First-principles data

Task: estimate the r2SCAN+rVV10 on rev-vdW-DF2 geometries result for an ordered monolayer of the silanetriol C4H12O3Si (O-H* + R-Si(OH)3 → O-Si(OH)2R* + H2O, R = butyl) on α-quartz SiO2(0001) with a surface concentration of geminal silanols of 9.7 × 10¹⁴ cm⁻² (4.87 molecules/nm², 1 per cell) (remark: not checked against measurements; the silanes aren't cross-linked; includes a rearrangement of the surface).
Answer: reaction energy per molecule relative to the uncoated surface and gas-phase molecules (negative = favorable) -0.81 eV

Task: estimate the BEEF-vdW on rev-vdW-DF2 geometries result for an ordered monolayer of the phosphonic acid C12H11O3P (R-PO(OH)2 → RPO3H* + H*, R = biphenyl-4-yl, H* on a surface anion) on clean (001) surface of monoclinic HfO2 (3.79 molecules/nm², 2 per cell) (remark: not checked against measurements; includes a rearrangement of the surface).
Answer: reaction energy per molecule relative to the uncoated surface and gas-phase molecules (negative = favorable) -3.03 eV

Task: estimate the rev-vdW-DF2 result for an ordered monolayer of the phosphonic acid C4H11O3P (R-PO(OH)2 → RPO3H* + H*, R = butyl, H* on a surface anion) on clean anatase TiO2(101) surface (2.58 molecules/nm², 1 per cell) (remark: not checked against measurements).
Answer: reaction energy per molecule relative to the uncoated surface and gas-phase molecules (negative = favorable) -2.51 eV and SAM formation energy per area vs the unfunctionalized surface and gas-phase precursor (favorable when negative) -6.5 eV/nm²

Task: estimate the r2SCAN+rVV10 on rev-vdW-DF2 geometries result for an ordered monolayer of the alkene C8H7F9 (Si-H* + R-CH=CH2 → Si-CH2CH2R*, R = 1H,1H,2H,2H-perfluorohexyl) on Si(100)-(2×1), with one H on each dimer atom (3.38 molecules per nm², 2 per cell) (remark: not checked against measurements).
Answer: reaction energy per molecule relative to the uncoated surface and gas-phase molecules (negative = favorable) -2.04 eV

Q: What does rev-vdW-DF2 give for an ordered monolayer of the thiol C18H38S (R-SH → RS* + ½ H2, R = octadecyl) on unmodified molybdenum (110) (3.58 molecules/nm², 1 per cell) (remark: not checked against measurements)?
A: The reaction energy per molecule relative to the uncoated surface and gas-phase molecules (negative = favorable) is -4.01 eV, the SAM formation energy per area vs the unfunctionalized surface and gas-phase precursor (favorable when negative) is -14.4 eV/nm² and the bare-substrate work function is 4.84 eV.

Q: What does rev-vdW-DF2 give for an ordered monolayer of the phosphonic acid C6H7O3P (R-PO(OH)2 → RPO3H* + H*, R = phenyl, H* on a surface anion) on bare (111) surface of Cu2O (4.84 molecules/nm², 3 per cell) (remark: not checked against measurements; a non-stoichiometric surface may be more stable; not every molecule is bonded to the surface; protons moved, so the layer isn't quite the equation's product; includes a rearrangement of the surface)?
A: The reaction energy per molecule relative to the uncoated surface and gas-phase molecules (negative = favorable) is -2.19 eV and the SAM formation energy per area vs the unfunctionalized surface and gas-phase precursor (favorable when negative) is -10.6 eV/nm².

Task: estimate the BEEF-vdW on rev-vdW-DF2 geometries result for an ordered monolayer of the phosphonic acid C4H11O3P (R-PO(OH)2 → RPO3H* + ½ H2, R = butyl) on unmodified tungsten (110) (4.04 molecules/nm², 2 per cell) (remark: not checked against measurements).
Answer: reaction energy per molecule relative to the uncoated surface and gas-phase molecules (negative = favorable) -2.41 eV and bare-substrate work function 5.07 eV

Q: What does BEEF-vdW on rev-vdW-DF2 geometries give for an ordered monolayer of the phosphonic acid C10H6F17O3P (R-PO(OH)2 → RPO3* + H2, R = 1H,1H,2H,2H-perfluorodecyl) on unmodified ruthenium (0001) (2.27 molecules/nm², 1 per cell) (remark: not checked against measurements)?
A: The reaction energy per molecule relative to the uncoated surface and gas-phase molecules (negative = favorable) is -2.03 eV and the bare-substrate work function is 5.23 eV.

Task: estimate the rev-vdW-DF2 result for an ordered monolayer of the sulfonic acid C18H38O3S (R-SO3H → RSO3* + H*, R = octadecyl, H* on a surface anion) on clean (001) surface of monoclinic WO3 (1.84 molecules/nm², 1 per cell) (remark: not checked against measurements; protons moved, so the layer isn't quite the equation's product).
Answer: reaction energy per molecule relative to the uncoated surface and gas-phase molecules (negative = favorable) -2.57 eV and SAM formation energy per area vs the unfunctionalized surface and gas-phase precursor (favorable when negative) -4.7 eV/nm²

Q: What does BEEF-vdW on rev-vdW-DF2 geometries give for an ordered monolayer of the thiol C8H18S (R-SH → RS* + ½ H2, R = octyl) on unmodified tantalum (110) (5.21 molecules/nm², 2 per cell) (remark: not checked against measurements)?
A: The reaction energy per molecule relative to the uncoated surface and gas-phase molecules (negative = favorable) is -2.66 eV and the bare-substrate work function is 5.01 eV.

Task: estimate the BEEF-vdW on rev-vdW-DF2 geometries result for an ordered monolayer of the thiol C12H23F3S (R-SH → RS* + ½ H2, R = 12,12,12-trifluorododecyl) on bare Cu(111) (3.64 molecules per nm², 1 per cell) (remark: not checked against measurements; without the metal adatoms that real thiolates bind).
Answer: reaction energy per molecule relative to the uncoated surface and gas-phase molecules (negative = favorable) -1.40 eV

Task: estimate the optB88-vdW on rev-vdW-DF2 geometries result for an ordered monolayer of the phosphonic acid C4H11O3P (R-PO(OH)2 → RPO3H* + ½ H2, R = butyl) on unmodified cobalt (0001) (3.81 molecules/nm², 1 per cell) (remark: not checked against measurements).
Answer: reaction energy per molecule relative to the uncoated surface and gas-phase molecules (negative = favorable) -2.14 eV

Task: estimate the BEEF-vdW on rev-vdW-DF2 geometries result for an ordered monolayer of the thiol C12H10S (R-SH → RS* + H*, R = biphenyl-4-yl, H* on a surface anion) on clean α-Al2O3(0001) surface (2.56 molecules/nm², 1 per cell) (remark: not checked against measurements).
Answer: reaction energy per molecule relative to the uncoated surface and gas-phase molecules (negative = favorable) -1.32 eV

Task: estimate the optB88-vdW on rev-vdW-DF2 geometries result for an ordered monolayer of the carboxylic acid C11H5F17O2 (R-COOH → RCOO* + ½ H2, R = 1H,1H,2H,2H-perfluorodecyl) on bare (100) surface of TiN (3.74 molecules/nm², 2 per cell) (remark: not checked against measurements).
Answer: reaction energy per molecule relative to the uncoated surface and gas-phase molecules (negative = favorable) -3.50 eV

Task: estimate the BEEF-vdW on rev-vdW-DF2 geometries result for an ordered monolayer of the phosphonic acid C10H6F17O3P (R-PO(OH)2 → RPO3H* + ½ H2, R = 1H,1H,2H,2H-perfluorodecyl) on unmodified gold (111) (2.29 molecules/nm², 1 per cell) (remark: not checked against measurements; without the herringbone reconstruction).
Answer: reaction energy per molecule relative to the uncoated surface and gas-phase molecules (negative = favorable) -0.80 eV and bare-substrate work function 5.38 eV